We ran r²SCAN on CuPtSb2Sr in P4/nmm and found that its average Bader volume of Sr is 19.4 Å³, its average Bader volume of Pt is 26.3 Å³, its average Bader volume of Cu is 17.2 Å³ and its average Bader volume of Sb is 26.2 Å³.
When EuZn2 in Imma is calculated with r²SCAN, the average Bader volume of Eu is 21.3 Å³ and the average Bader volume of Zn is 21.7 Å³.
When Pd2IrO6 in Pnnm is calculated with r²SCAN, the average Bader volume of Pd is 11.2 Å³, the average Bader volume of Ir is 11.6 Å³ and the average Bader volume of O is 10.3 Å³.
When RbSbO(OH)4 in P-1 is calculated with r²SCAN, the average Bader volume of Rb is 26.1 Å³, the average Bader volume of Sb is 9.0 Å³, the average Bader volume of O is 16.7 Å³ and the average Bader volume of H is 1.9 Å³.